At the HSE12s level, a neutral vacancy on the niobium sublattice in Ta<sub>2</sub>NbIr in #131 (supercell size: 32 atoms) shows an electronic DOS in a window of about ±0.4 eV centered on the Fermi energy of 0.482 states/eV per atom. At the r²SCAN level, the (10-10) surface of CoPd in P-3m1 (4.6 Å film) shows a surface energy σ of 1.87 J/m². According to GGA-PBEsol, TiMo<sub>2</sub>Al<sub>2</sub> in #127 has a lowest zone-centre optic mode frequency (negative when imaginary) of 42.74 1/cm. At the r²SCAN level, indium at the silver position (10-fold site) in Ba<sub>5</sub>Ag<sub>3</sub> in #69 (substituted fraction x = 1/12) shows an electronic DOS in a window of about ±0.4 eV centered on the Fermi energy of 0.998 states/eV per atom. According to r²SCAN, BaPt<sub>2</sub>In in #166 has a volume per atom of 25.9 Å³ per atom. According to BEEF-vdW, LiAgPbMnCl<sub>6</sub> in #146 has a net magnetization of 0.50 Bohr magnetons per atom. At the GGA-PBEsol level, barium at the strontium position (site 2 of 2) in Sr<sub>3</sub>TaAl<sub>2</sub>O<sub>9</sub> in #164 (substituted fraction x = 1/9) shows a substitution energy of 0.40 eV. According to GGA-PBEsol, the (110) surface of RuRhPt2Al4 in P4mm (8.7 Å film) has a work function of 4.86 eV.